{"compound": "dissociation of adsorbed BH3 into adsorbed BH2 and H on Cl-precovered Ir(111) (7.8 Cl atoms per nm²)", "system": "1.03 nm² cell", "method": "RPBE//rev-vdW-DF2", "remark": "the layer rearranges into a higher form than its reference, and a lower one may exist; an adsorbed state may be short-lived; the search may have missed a lower arrangement of the layer; the saddle is mainly another motion than the bond's breaking; further bonds break past the saddle; the top lies below the separated reactants or products", "reverse activation barrier from the separately adsorbed products [eV]": -0.05}
{"compound": "surface reaction Si3H8* + Cl* → SiH3SiH2SiH2* + HCl* on an Co/Si-terminated CoSi(100) slab precovered with 8.5 Cl adatoms per nm²", "system": "1.17 nm² cell", "method": "RPBE//rev-vdW-DF2", "remark": "the surface itself rearranges; the layer rearranges into a higher form than its reference, and a lower one may exist; the barrier may be too high, as the path starts above the reactants' lowest state", "reverse activation barrier from the separately adsorbed products [eV]": 2.32}
{"compound": "the reaction N2H4* → 2 NH2* on Mo(110) precovered with 4.5 N(CH3)2 per nm²", "system": "1.12 nm² cell", "method": "RPBE//rev-vdW-DF2", "remark": "the layer rearranges into a higher form than its reference, and a lower one may exist; the barrier may be too high, as the path starts above the reactants' lowest state", "reverse activation barrier from the separately adsorbed products [eV]": 3.51}
{"compound": "the reaction SiH3Cl* → SiH3* + Cl* on Ni-terminated δ-Ni2Si(100) (axes b < a < c) precovered with 2.9 PF3 per nm²", "system": "1.05 nm² cell", "method": "r2SCAN+rVV10//rev-vdW-DF2", "remark": "the same calculation in rev-vdW-DF2 missed its lab check on clean surfaces' barriers; the layer rearranges into a higher form than its reference, and a lower one may exist; the barrier may be too high, as the path starts above the reactants' lowest state", "reverse activation barrier from the separately adsorbed products [eV]": 1.20}